Simulation summary

When the V_Al–Ar complex in CuAl2 (copper dialuminide) (I4/mcm) is calculated with r2SCAN+rVV10 on rescaled r2SCAN geometries (remark: not checked against measurements; the small cell strains the interstitial, raising its energy), the log10 of the vacancies per host atom needed to trap half of the Ar (100 °C) is -36.2, the log10 of the vacancies per host atom needed to trap half of the Ar (400 °C) is -20.2 and the log10 of the vacancies per host atom needed to trap half of the Ar (800 °C) is -12.8.
We ran r2SCAN on the V_Al–Ar complex in NiAl (nickel monoaluminide) (Pm-3m) (remark: not checked against measurements; the small cell strains the interstitial, raising its energy; the lone vacancy reconstructs, with one Ni atom moved from its own site to a site of Al) and found that its log10 of the vacancies per host atom needed to trap half of the Ar (100 °C) is -73.8, its log10 of the vacancies per host atom needed to trap half of the Ar (400 °C) is -40.4 and its log10 of the vacancies per host atom needed to trap half of the Ar (800 °C) is -24.9.